Calculated properties

- Tl6NbAsSe8 (No. 215): DFT-PBE electron effective mass 0.40 mₑ
- ordered RbCl0.8I0.2 (No. 123), under 1 GPa pressure: r²SCANh theoretical Eg (direct) 5.236 eV
- Si4Ge3C (No. 6): DFT-r2SCAN DOS near EF (about ±0.2 eV) 0.107 states/eV per atom
- NiMn2Se4 (No. 227): SevenNet-l3i5 (machine-learned potential) average volume per atom 19.0 Å^3/atom